Computed values

Mn2VO5 [C2/c], (001) surface / r2SCAN+rVV10 / surface energy 1.03 J/m2
Nb3Mo3Al2 [R32], (10-14) slab / r2SCAN / surface energy 2.56 J/m2
Ni7PdSi8 [P-1], (02-1) slab, spin polarisation off / r2SCAN / surface energy 1.82 J/m2
Mg16Hf7ZrO32 [C2/m], (11-1) surface / r2SCAN / surface energy 1.31 J/m2